{"compound": "SnWO5", "space_group": "Pmn21", "method": "PBE0@PBE", "calculated band gap [eV]": 3.19}
{"compound": "CoPd2NiGe4", "space_group": "Pm", "method": "DFT-PBEsol", "volume [Å³ per atom]": 14.4}
{"compound": "antiperovskite Co3SnC", "space_group": "Pm-3m", "system": "+2.4% biaxial strain in the (001) plane", "method": "WC", "net magnetic moment [μB per atom]": 0.33}
{"compound": "PdNi3Ge2Si2", "space_group": "Pm", "method": "PET-OMat-S (machine-learned potential)", "volume [Å³ per atom]": 13.6}
{"compound": "HfVSe4", "space_group": "P21/c", "method": "DFT-PBE", "net magnetic moment [μB per atom]": 0.18}
{"compound": "Na2PdMnF7", "space_group": "Imma", "method": "PBE+U", "volume [Å³ per atom]": 14.2}
{"compound": "SrCaTi2O6", "space_group": "I-42m", "system": "-4.5% biaxial strain in the (001) plane", "method": "rigid-ion Morse (force field)", "energy relative to the unstrained cell [meV/atom]": 42.22, "mean in-plane stress, positive in tension [GPa]": -13.68}
{"compound": "MnFe3", "space_group": "Pmm2", "method": "PET-OMat-S (machine-learned potential)", "shear modulus (Hill average) [GPa]": 137.4, "Young's modulus (Hill average) [GPa]": 343.1, "Poisson's ratio (Hill average)": 0.248, "longitudinal speed of sound in a polycrystal [km/s]": 6.734, "transverse speed of sound in a polycrystal [km/s]": 3.896, "elastic Debye temperature [K]": 593.6}
{"compound": "CdPdAl2", "space_group": "Fm-3m", "method": "PET-OMAD-S (machine-learned potential)", "formation energy [eV per atom]": -0.21}
{"compound": "rocksalt lanthanum monoselenide", "space_group": "Fm-3m", "method": "DFT-PBE", "density of states within about 0.2 eV of the Fermi level [states/eV per atom]": 0.531, "mean Fermi velocity [10⁵ m/s]": 8.127, "shear modulus (Hill average) [GPa]": 28.56, "Young's modulus (Hill average) [GPa]": 75.50, "elastic constant C11 [GPa]": 171.4, "elastic constant C12 [GPa]": 20.05}
{"compound": "ordered Ga0.25Al0.75Sb", "space_group": "Pmm2", "system": "at 2 gigapascals", "method": "DFT-PBEsol", "remark": "doubtful", "density of states within about 0.2 eV of the Fermi level [states/eV per atom]": 0.514}
{"compound": "ordered ZnSe0.5Te0.5", "space_group": "P3m1", "method": "DFT (LDA)", "volume [Å³ per atom]": 24.6}
{"compound": "Li2AgAl", "space_group": "F-43m", "system": "on the lattice of Li2AgIn", "method": "DFT-PBEsol", "elastic constant C44 [GPa]": 37.94, "Poisson's ratio (Hill average)": 0.206, "longitudinal speed of sound in a polycrystal [km/s]": 4.121, "transverse speed of sound in a polycrystal [km/s]": 2.508, "elastic Debye temperature [K]": 320.8}
{"compound": "FePdNi6", "space_group": "P4/mmm", "method": "PET-OMat-S (machine-learned potential)", "lowest optical phonon at the zone centre (negative if imaginary) [cm⁻¹]": 129.6}
{"compound": "Ag3Cu3Al2", "space_group": "R-3m", "system": "-2.4% isotropic strain within the (0001) plane", "method": "MACE-MPA-0 (machine-learned potential)", "energy relative to the unstrained cell [meV/atom]": 11.79, "mean in-plane stress, positive in tension [GPa]": -5.446}
{"compound": "ordered Sn0.25Ge0.125Si0.625", "space_group": "Cmm2", "method": "SCAN", "mean electron effective mass [electron masses]": 0.31}